Calculated properties

indium gallium aluminum antimonide InGa2AlSb4 (R3m) by MACE-MPA-0 (machine-learned potential) => lowest zone-center optical phonon frequency (negative if imaginary) 33.55 cm⁻¹
BaPbAsI (Pmm2) by DFT-PBEsol => formation energy from the elements -0.67 eV per atom
Sc2ZnSiO6 (P21/c) by HSEsol => calculated energy band gap 6.24 eV
lithium strontium cadmium antimonide Li2SrCdSb2 (Pmc21) by HSE06+D3(BJ) => calculated energy band gap 1.06 eV
SnNF (F-43m) by DFT-r2SCAN => formation energy from the elements -0.87 eV per atom
Ga4Se3S (P3m1) by PBE+D3(BJ) => average volume per atom 23.6 Å3/atom
hexagonal lanthanum sesquioxide (P-3m1) by GW (G0W0@PBE) => calculated energy band gap 5.66 eV [expt.: band gap = 5.8 eV (hexagonal)]
CaMgAsBr (Pmm2) by DFT-PBEsol => lowest zone-center optical phonon frequency (negative if imaginary) 62.85 cm⁻¹